Simulation summary

When the decomposition of surface-bound NHN to surface-bound NH and nitrogen adatom on Ru(0001) is calculated with optB88-vdW//rev-vdW-DF2 (remark: the same calculation in rev-vdW-DF2 missed its lab check), the intrinsic activation energy of the surface step, from the adsorbed reactant is 0.65 eV.